Simulation summary

Mo2Cu3 (P4/nmm); SCAN (remark: doubtful); reflectance at 589 nm: 56.94 %; real part of the complex refractive index at 589 nm: 3.238; optical constant k at λ = 589 nm: 3.481; optical constant k at λ = 193 nm: 2.454
NaZnP (P-6m2); PET-MAD-S 1.6 (machine-learned potential); average volume per atom: 20.2 Å³/atom
Si3Ge6C (R3m); LDA; electronic DOS in a window of about ±0.2 eV centered on the Fermi energy: 0.061 states/eV per atom
MnCr2SiSe6 (R3); PBEsol; computed bandgap energy: 0.00 eV